## Na₂Pb₂MgO₆ (C2/m)
r2SCAN + SOC results
spin splitting of the valence band: 0.00 meV
valence-band spin-splitting coefficient α: 0.00 eV Å
conduction-band spin splitting: 0.00 meV
conduction-band spin-splitting constant α: 0.00 eV Å

## BaHAsO₄·H₂O (Pbca)
r2SCAN + SOC results
spin splitting of the valence band: 0.00 meV
valence-band spin-splitting coefficient α: 0.00 eV Å
conduction-band spin splitting: 0.00 meV
conduction-band spin-splitting constant α: 0.00 eV Å

## K2LaAcO4 (P2/m)
r2SCAN + SOC results
spin splitting of the valence band: 0.00 meV
valence-band spin-splitting coefficient α: 0.00 eV Å
conduction-band spin splitting: 0.00 meV
conduction-band spin-splitting constant α: 0.00 eV Å

## Sn₅O(PO₄)₆ (R3̄)
r2SCAN + SOC results
spin splitting of the valence band: 0.00 meV
valence-band spin-splitting coefficient α: 0.00 eV Å
conduction-band spin splitting: 0.00 meV
conduction-band spin-splitting constant α: 0.00 eV Å